Calculated properties

ordered Hf0.5Zr0.5N (R-3m)
functional: DFT-r2SCAN
formation energy: -1.94 eV atom⁻¹